Computed values

compound & system & method & remark & result \\
\hline
the reaction Al(N(CH3)2)3* → Al(N(CH3)2)2* + N(CH3)2* on Al/Rh-terminated RhAl(110) & - & RPBE//rev-vdW-DF2 & this method puts whole depositions too far uphill & reaction energy for separately adsorbed reactants and products 0.06 eV \\
reaction Cu(acac)* → Cu(CH3C(O)CHC(CH2)O)* + H* on Cu(111) & acac: acetylacetonate & optB88-vdW//rev-vdW-DF2 & this method puts whole depositions too far uphill & reaction energy for separately adsorbed reactants and products 0.66 eV \\
bond scission of adsorbed AlH$_{3}$Cl that gives AlH$_{3}$* and Cl* on ruthenium (0001) & - & optB88-vdW//rev-vdW-DF2 & this method puts whole depositions too far uphill & reaction energy for separately adsorbed reactants and products 0.34 eV \\
the reaction CH2N* → CH2* + N* on Si-terminated Mo5Si3(110) & - & r2SCAN+rVV10//rev-vdW-DF2 & not checked against measurements & reaction energy for separately adsorbed reactants and products -0.26 eV \\
OH-terminated amorphous Ta$_{2}$O$_{5}$ (4.7 OH nm⁻²) & reaction MoCl5 → MoCl4* + Cl* at a full inhibitor layer of butanethiol (bound by BuSH + OH* → C4H9S* + H2O; 3.1 per nm²), 1.27 nm² cell & r2SCAN+rVV10 & not checked against measurements; one patch of a glass that a learned potential made; other bonds change too; the slab has a lower form & energy change of reaction from isolated reactants to adsorbed products -0.95 eV \\
the reaction cyclo[C(CH2CH2)CHCHCHCH]* + O* → cyclo[C(CHCH2)CHCHCHCH]* + OH* on Mo(110) & - & optB88-vdW//rev-vdW-DF2 & not checked against measurements & reaction energy for separately adsorbed reactants and products 0.28 eV \\
SiN:H (amorphous, H content 20 at.%, model Si$_{44}$N$_{62}$H$_{26}$) & reaction Si-N + NH3 → Si-NH2 + H-N of one molecule with one Si-N bond, at one 1.71 Å bond picked as typical, with the attacked Si bonded to 4 N, and the leaving N to 3 Si at angles of 111° and 131° to the bond & r2SCAN on r2SCAN+rVV10 geometries & the same calculation in r2SCAN+rVV10 missed its lab check on reaction energies; the glass is a bond-switching model; other bonds change too; the attacked bond doesn't fully break & E(product) − E(empty glass) − E(free molecule) 2.56 eV \\
OH-terminated amorphous SiO$_{2}$ (4.1 OH nm⁻²) & reaction [C4H9O3P]H* + MoO2Cl2 → [C4H9O3P]MoO2Cl* + HCl at a full inhibitor layer of butylphosphonic acid (bound by BuPO3H2 + OH* → PC4H10O3* + H2O; 3.4 per nm²), less one molecule per cell,, 1.45 nm² cell & optB88-vdW//r2SCAN+rVV10 & not checked against measurements; a chelated product may be lower; one patch of a glass that a learned potential made; the slab has a lower form & energy change of reaction from isolated reactants to adsorbed products -0.81 eV; ΔE$_{rxn}$ (separated reactants → separated products) -0.23 eV \\
the reaction SiH2OCH(CH2N(CH3)2)(CH3)* → dmap* + SiH2* on Ni(111) & dmap: 1-dimethylamino-2-propoxide & RPBE//rev-vdW-DF2 & not checked against measurements & reaction energy for separately adsorbed reactants and products 0.40 eV \\
monoclinic HfO$_{2}$($\bar{1}$11) with hydroxyl coverages of 2.3 OH/nm² (terminal) and 2.3 OH/nm² (bridging) & reaction O-H* + O-Hf(MeCp)2(OMe)* → (O)2Hf(MeCp)2* + MeOH (later ligand exchange; following O-H* + Hf(MeCp)2Me(OMe) → O-Hf(MeCp)2(OMe)* + CH4; the grafted Hf is bonded to one O of the surface), 1.31 nm² cell & RPBE//r2SCAN+rVV10 & not checked against measurements & ΔE$_{rxn}$ (separated products, best site found) 0.73 eV \\
amorphous SiO$_{2}$ network averaging 1/6 OH group per Si atom (model stoichiometry Si$_{36}$O$_{75}$H$_{6}$) & reaction Si-OH + NH3 → Si-NH2 + H2O of one molecule with one Si-OH bond, at one 1.62 Å bond picked for a low product, with the attacked Si bonded to 4 O, and the leaving O to 1 H and 1 Si at an angle of 114° to the bond & r2SCAN+rVV10 & this method missed its lab check on reaction energies; the glass is a bond-switching model & reaction energy (relative to the gas-phase molecule and pristine glass, by-product in the gas phase, negative if exothermic) 0.41 eV \\
decomposition of surface-bound Al(N(CH$_{3}$)$_{3}$) to an adsorbed aluminum atom and adsorbed N(CH$_{3}$)$_{3}$ on the rhodium (111) surface & - & RPBE//rev-vdW-DF2 & this method puts whole depositions too far uphill & reaction energy for separately adsorbed reactants and products 0.90 eV \\
pristine (100) surface of TiN & reaction OctSH → C8H17S* + H* (by S-H scission, on the surface's metal atoms; OctSH = 1-octanethiol), 1.78 nm² cell & r2SCAN+rVV10 & not checked against measurements & reaction energy from the separated reactants to the adsorbed products, with the surface annealed -1.97 eV \\
elementary step AlCl3I* → AlCl3* + I* at the Al/Sc-terminated (111) surface of Al3Sc & - & r2SCAN+rVV10//rev-vdW-DF2 & this method puts whole depositions too far uphill & reaction energy for separately adsorbed reactants and products -0.70 eV \\
silicon-rich hydrogenated amorphous silicon nitride (SiN:H) with 13% H (modelled as Si52N56H16) & reaction Si-N + H2 → Si-H + H-N of one molecule with one Si-N bond, at one 1.75 Å bond picked as typical, with the attacked Si bonded to 4 N, and the leaving N to 3 Si at angles of 125° and 127° to the bond & PBE0-D3(BJ) on r2SCAN+rVV10 geometries & the same calculation in r2SCAN+rVV10 missed its lab check on reaction energies; the glass is a bond-switching model & E(product) − E(empty glass) − E(free molecule) 1.02 eV \\
surface reaction Al(CH$_{3}$)$_{2}$ClF(a) → Al(CH$_{3}$)ClF(a) + CH$_{3}$(a) over Al-terminated TiAl(110) (γ phase) & - & optB88-vdW//rev-vdW-DF2 & this method puts whole depositions too far uphill & reaction energy for separately adsorbed reactants and products 0.09 eV \\